Calculated properties

crystal; space group; system; functional; remark; result
gas-phase fragmentation of the TeOCl2⁻ anion to TeCl2⁻ and atomic oxygen; -; -; ωB97M-V//ωB97X-D3(BJ); not checked against measurements; energy of dissociation at 0 K 3.62 eV
C; Fd-3m; Cl on C's site, charge -1, spin 1, about C2v symmetry, nucleus: C with 4 C at 1.53 to 1.55 Å, 2.33 Å from the atom with the most spin, mean of 4 alike; PBEsol on HSE06 geometries; -; "carbon-13 contact hyperfine coupling 17.5 MHz; dipolar part of the ¹³C hyperfine interaction, (A∥ − A_iso)/2 1.29 MHz; atomic spin population (Voronoi partitioning) 0.028 electrons"
gaseous Ga(allyl)Me⁺; -; singlet, cation of: (allyl)(methyl)gallium; ωB97X-D3(BJ); -; "Hirshfeld charge on Ga 0.77 e; Hirshfeld fragment charge q(allyl) 0.17 e; charge on the methyl ligand from Hirshfeld population analysis 0.06 e"
4H-SiC (P63mc) with Te on 6.25% of the C sites (3.0×10²¹ cm⁻³); -; periodic array of neutral dopants, site beside 4 Si (hexagonal), at the undoped r2SCAN lattice, site symmetry 3m, no spin-orbit coupling; DFT-r2SCAN; "not checked against measurements; another form is close in energy, and other methods may prefer it; the valence band edge is ill-defined"; "calculated mean energy of the lowest impurity band in the gap (above the valence band edge) 0.30 eV; calculated bottom of the lowest impurity band in the gap (above the valence band edge) -0.69 eV; calculated top of the lowest impurity band in the gap (above the valence band edge) 1.09 eV; filling of the lowest impurity band in the gap 100 %; share on Te of the lowest impurity band in the gap 37 %; share on Te's neighbors of the lowest impurity band in the gap 18 %"
Pt/o-Hf0.5Zr0.5O2/Pt stack in short circuit ((001)-oriented Pca2_1 film, (111)-oriented metal); -; 8 cation planes thick, ordered alloy, fcc Pt strained to fit the film, abrupt single-domain model, polarization counted from cubic fluorite, polarized from bottom to top, with one O moved from the film's outermost layer into the electrode at the bottom interface, one per 53 Å², neutral cell, planes counted from the interface that the polarization points away from; r²SCAN+rVV10; "not checked against measurements; the electrode is strained by up to 5.7%; an electrode reconstructed"; "DOS(EF) of cation plane 7 0.0053 per eV per cation; DOS(EF) of cation plane 8 0.044 per eV per cation"
hexagonal Ta2AlC; P6_3/mmc; ruthenium-for-carbon substitution; optB86b-vdW on r²SCAN geometries; not checked against measurements; Ru impurity formation energy, referenced to bulk Ru and diamond 7.05 eV
V_O near the a-HfO2/a-In2O3 interface; -; 1.0 Å into the amorphous HfO2 from interface 1, total charge 0, reaction: the O vacancy + H2 → 2 H on its cations; r²SCAN+rVV10; "one path at one site in one model; an end point may not be fully relaxed; may include a change elsewhere in the stack; more than one step, with one saddle converged; not checked against measurements"; ETS − E(site⁰) − E(H2, gas) 1.10 eV
gas-phase dissociation GeMe3Br⁺ → GeMe2Br⁺ + CH3; -; -; ωB97M-V//ωB97X-D3(BJ); not checked against measurements; energy of dissociation at 0 K 0.76 eV
oxidative attack by aqueous peroxyacetic acid on the Ge–H bond of the Ge model cluster Ge(GeH3)2(OH)-H; -; extra explicit H2O: 3, etchant: 1 mol/L, mechanism: one-step oxidation; PBE0-D3(BJ)/SMD//B3LYP-D4; "this method missed its lab check; the change with temperature is unreliable; B3LYP-D4 and ωB97M-V disagree, so the saddle may be misplaced; ωB97M-V's barriers for Ge and SiGe are far above those from measured etch rates"; lg(k/s⁻¹) per bond from Eyring theory at 80 °C and c(etchant) = 1 mol/L -1.2
gaseous SbHF⁻; -; singlet, anion of: fluorohydridoantimony; ωB97X-D3(BJ); -; "d(Sb–H) 1.726 Å; d(Sb–F) 2.011 Å; F–Sb–H interatomic angle 93 °"
a-In–Ga–Zn–O with cation ratio In:Ga:Zn = 2:2:1; -; "O atom (bonded to 2 In, 1 Ga and 1 Zn; to 1 In, 1 Ga and 1 Zn without the defect; 3.30 Å from the defect) at interstitial H (charge -1; as H on metal; nearest metals Zn at 1.6 Å, In at 2.1 Å, Ga at 2.7 Å, In at 2.8 Å and In at 3.3 Å)"; LAK on r²SCAN geometries; "such values missed their lab check; a learned potential made the glass; usually not the lowest form at this charge; includes a lasting rearrangement of the glass"; ¹⁷O quadrupole coupling constant (C_Q) 0.84 MHz
gaseous ZnEt(CF3)⁺; -; doublet, cation of: ethyl(trifluoromethyl)zinc; ωB97X-D3(BJ); -; "shortest central atom–ligand distance d(Zn–C) 2.047 Å; maximum Zn–C distance (central atom to ligand) 2.139 Å; θ(C–Zn–C) 179 °"
SiCl2 precursor or reactant on an unpassivated α-Al2O3(0001) surface; -; coverage 0.73 per nm², reacted: split into Si (on O) and 2 × Cl (on Al), 2 Si-Cl bonds opened; rev-vdW-DF2//r²SCAN+rVV10; not checked against measurements; energy change on reactive adsorption of the gas-phase molecule (negative if exothermic) -3.88 eV
low-density amorphous structure of InGaZnO4 at 4.75 grams per cubic centimetre; -; "Ga atom (bonded to 4 O; 3.20 Å from the defect) at an O vacancy holding two H (charge 0; as two H on metals; the missing O was bonded to 2 In, 1 Ga and 1 Zn; nearest metals Zn at 2.0 Å, Ga at 2.4 Å, In at 2.5 Å, In at 2.5 Å and Ga at 3.3 Å)"; LAK on r²SCAN geometries; "such values missed their lab check; a learned potential made the glass"; gallium-71 quadrupolar coupling C_Q -18.9 MHz
3C-silicon carbide; -; palladium-for-carbon substitution, charge state +2, free-carrier scattering neglected; r²SCAN + T-matrix and Boltzmann transport; "this method missed its lab check on dopants that give free carriers; the defect's scattering is probably a little low; may not be converged in the phonon mesh"; "phonon thermal conductivity at 300 K and a defect density of 1 × 10¹⁷ cm⁻³ 503 W/mK; lattice thermal conductivity at 300 K for a defect concentration of 1 × 10¹⁸ cm⁻³ 491 W/mK; phonon contribution to the thermal conductivity at 300 K with 1 × 10¹⁹ defects per cm³ 415 W/mK; κph (T = 300 K, N_def = 1 × 10²⁰ cm⁻³) 201 W/mK"
4H-SiC (P63mc) with Al on 2.08% of the Si sites (1.0×10²¹ cm⁻³); -; periodic array of neutral dopants, site beside 4 C (hexagonal), at the undoped r2SCAN lattice, site symmetry 3m, no spin-orbit coupling; HSE06 on r²SCAN geometries; "not checked against measurements; another form is close in energy, and other methods may prefer it"; "Fermi level position below the VBM in a rigid-band model of the undoped host with the same number of holes 0.169 eV; electronic density of states at EF from the undoped band structure, held rigid with the same number of valence band holes 9e+21 per eV per cm³"